DFT results

interstitial O at the Σ3 (111)[1-10] symmetric tilt grain boundary in fluorite NiSi2, one solute atom per 0.88 nm²; RPBE (remark: not checked against measurements); segregation energy at the most stable site, relative to an interstitial site in bulk NiSi$_{2}$ (negative = favourable): -1.69 eV
α-quartz SiO2(10-10) with 7.6 vicinal silanols per nm², etch step (*O)3Si(OH) + HF(g) → (*O)3SiF + H2O(g) (HF replacing OH, with a neighbouring group of the surface as the proton's relay), 1.31 nm² cell; r2SCAN+rVV10 (remark: this method missed its lab check on barriers; a higher saddle may lie on the way); activation energy E$_{a}$ with respect to the adsorbed reactant state: 1.54 eV; TS energy relative to isolated reactants: 0.86 eV; backward barrier from the surface-bound products: 1.30 eV; overall barrier height (greatest energy of any state above any preceding one, desorption steps included): 1.54 eV
Si(100)-(2×1), with one Cl on each dimer atom, etch step (*Si)2(*SiCl)SiCl + HCl(g) → (*Si)2SiCl2 + *SiHCl (HCl breaking the Si-Si dimer bond), 1.18 nm² cell; transition-state theory on ωB97M-V//r2SCAN+rVV10 with a CCSD(T) cluster correction (remark: r2SCAN+rVV10 missed its lab check on barriers; a lower path may exist); common logarithm of the reaction frequency per free site in s⁻¹ at 25 °C, gas supplied at 1 Torr: -27.3; common logarithm of the reaction frequency per free site in s⁻¹ at 250 °C, gas supplied at 1 Torr: -14.5; common logarithm of the reaction frequency per free site in s⁻¹ at 600 °C, gas supplied at 1 Torr: -7.6; log10 of the unimolecular rate constant in s⁻¹ at 25 °C, adsorbed state to transition state: -21.1
gaseous SnMe(NMe2), name: (dimethylamido)(methyl)tin; ωB97X-D3(BJ); Hirshfeld charge on Sn: 0.32 e; charge on the methyl ligand from Hirshfeld population analysis: -0.17 e; net Hirshfeld charge on the dimethylamide ligand: -0.15 e
bare Mo(110), reaction Et2S → C2H5S* + C2H5* (Et2S = diethyl sulfide), 1.12 nm² cell, gas at 10 Pa; transition-state theory on r2SCAN+rVV10 (remark: this method missed its lab check on sticking probabilities; with estimated vibrations); log10 of the attempt frequency for reaction from the adsorbed state in s⁻¹ at 250 °C: 13.2; common logarithm of the forward reaction rate coefficient (per second, from the adsorbed state) at 250 °C: 6.6
t-Hf$_{0.5}$Zr$_{0.5}$O$_{2}$:Mg (P42/nmc) with 3.12% Mg on the cation sublattice and 1.56% charge-compensating V_O on the O sublattice, clamped to the polar phase's (111) plane at +1% biaxial strain, in its own lowest orientation, one quasi-random Zr16Hf15MgO63 cell; DFT (r2SCAN) (remark: not checked against measurements; the tetragonal cell is distorted, and is tetragonal only on average); mean high-frequency relative permittivity: 4.81
rutile TiO$_{2}$ supercell (24 formula units) containing 1 oxygen vacancy and 2 Y substituting for Ti, lowest arrangement found, stress-free, space group P1, the ideal rutile cell's axes a ≤ b; PBEsol on r2SCAN+rVV10 geometries (remark: this method missed its lab check; the rutile cell can't hold a distortion that may lower it); ε$_{∞}$,aa: 6.43; ε$_{∞}$ (E ∥ b): 6.44; ε$_{∞}$ along c: 7.56
gaseous AsH2(NHtBu), name: (tert-butylamino)arsine; ωB97M-V//ωB97X-D3(BJ); contribution of nitrogen 2p atomic orbitals to the molecular orbital that loses an electron on vertical ionization: 71 %; contribution of carbon 2p atomic orbitals to the molecular orbital that loses an electron on vertical ionization: 11 %; contribution of hydrogen 1s atomic orbitals to the molecular orbital that loses an electron on vertical ionization: 10 %; hole-orbital RMS radius (vertical ionisation): 1.6 Å
gas-phase dissociative electron attachment e⁻ + Fe(CO)3(OH2) → Fe(CO)2(OH2)⁻ (as loosely held pieces) + CO; B2GP-PLYP-D3(BJ)//ωB97X-D3(BJ) (remark: not checked against measurements; spin-contaminated; a ground state's spin is unsure); thermodynamic threshold energy at 0 K: 1.11 eV
gaseous Ta(NtBu)Br3, name: tribromo(tert-butylimido)tantalum; ωB97X-D3(BJ); Hirshfeld charge on Ta: 0.53 e; net Hirshfeld charge on the t-butylimido ligand: -0.14 e; Hirshfeld net atomic charge on each bromine: -0.13 e
CHNH$_{2}$* → NH$_{2}$* + CH* on Ru(10$\bar{1}$1); r2SCAN+rVV10//rev-vdW-DF2 (remark: the same calculation in rev-vdW-DF2 missed its lab check); forward activation barrier from the adsorbed reactant: 0.87 eV
a-GaZnO (Ga:Zn = 1:1), O atom (bonded to 2 Ga and 1 Zn; 2.97 Å from the defect) at an O vacancy holding one H (charge -1; as H on metal; the missing O was bonded to 2 Ga and 2 Zn; nearest metals Zn at 1.9 Å, Ga at 2.1 Å, Ga at 2.1 Å, Zn at 2.2 Å and Zn at 3.2 Å); HSE06 on r2SCAN geometries (remark: such values missed their lab check; a learned potential made the glass; metals trap two of the electrons, and in HSE06 such forms are almost never as stable as charge +1); ¹⁷O quadrupolar coupling constant C_Q: 5.45 MHz